otherwise H-terminated Si(001)-(2×1) with rebonded SB steps, reaction PCl3(g) → PCl2* + Cl* (dissociative adsorption) at two neighbouring rebonded atoms at a step's foot (bare Si and bare Si), in-plane supercell area 4.73 nm² by HSE06-D3(BJ)//r2SCAN+rVV10 (remark: not checked against measurements) => E_ads before reaction (negative = bound) -1.70 eV, reaction energy ΔE, separated reactants → product -3.62 eV